First-principles data

| compound | space group | theory | calculated electronic band gap [eV] |
|---|---|---|---|
| CaHOF | R3m, no. 160 | HSE | 6.68 |